{"compound": "monoclinic Cd1 Mg2 S2 Se1", "space_group": "Cm", "method": "LDA", "theoretical E_gap [eV]": 1.35}
{"compound": "triclinic ordered In₀.₅Al₀.₅Se (110) surface", "space_group": "P-1", "system": "slab thickness = 14.1 Å", "method": "r²SCAN", "theoretical E_gap [eV]": 1.16}
{"compound": "tetragonal Ir1 La1 Mg1 Si2 (100) surface", "space_group": "I-4m2", "system": "slab thickness = 6.2 Å", "method": "vdW-DF2", "theoretical E_gap [eV]": 0.00}
{"compound": "hexagonal Al1 C2 Hf4 Se1 (11-20) surface", "space_group": "P-6m2", "system": "slab thickness = 6.6 Å", "method": "HISS", "theoretical E_gap [eV]": 0.00}
{"compound": "trigonal K2 Mg2 O7 Si2 (10-10) surface", "space_group": "P-31m", "system": "slab thickness = 8.8 Å", "method": "SOGGA", "theoretical E_gap [eV]": 3.11}
{"compound": "tetragonal ordered LaAs₀.₅P₀.₅", "space_group": "P4/mmm", "method": "HSE06", "remark": "doubtful: the gap is so narrow that the bands may be crossed or inverted", "theoretical E_gap [eV]": 0.08}
{"compound": "RbMnP", "space_group": "P4/nmm", "system": "(101) surface, 14.5 Å film", "method": "HSE12s", "theoretical E_gap [eV]": 0.00}
{"compound": "monoclinic Au2 Pd1 Sn6 (100) surface", "space_group": "C2/m", "system": "slab thickness = 5.0 Å", "method": "HSE12s", "theoretical E_gap [eV]": 0.00}
{"compound": "Cu6Zn", "space_group": "R-3", "system": "(11-20) surface, 10.1 Å film", "method": "BEEF-vdW", "theoretical E_gap [eV]": 0.00}
{"compound": "cubic Cu2 Li1 Si1 (110) surface", "space_group": "Fm-3m", "system": "slab thickness = 6.0 Å", "method": "HSE12s", "theoretical E_gap [eV]": 0.00}
{"compound": "orthorhombic Au7 Ga2 Zn2 (010) surface", "space_group": "Imm2", "system": "slab thickness = 18.5 Å", "method": "HSE06", "theoretical E_gap [eV]": 0.00}
{"compound": "YAgCuIn", "space_group": "F-43m", "system": "(110) surface, 7.1 Å film", "method": "PBEsol", "theoretical E_gap [eV]": 0.00}
{"compound": "monoclinic Au4 Ga2 Y3", "space_group": "C2/m", "method": "HISS+SOC", "theoretical E_gap [eV]": 0.00}
{"compound": "cubic Fe1 Ga1 Hf1 Ir1 (110) surface", "space_group": "F-43m", "system": "slab thickness = 8.7 Å", "method": "HSE03", "theoretical E_gap [eV]": 0.00}
{"compound": "monoclinic Bi1 La1 O2 Se1 (010) surface", "space_group": "P2₁/m", "system": "slab thickness = 8.1 Å", "method": "TASK", "theoretical E_gap [eV]": 3.27}
{"compound": "cubic Al1 Fe1 Ru1 Ta1", "space_group": "F-43m", "method": "HISS", "theoretical E_gap [eV]": 1.56}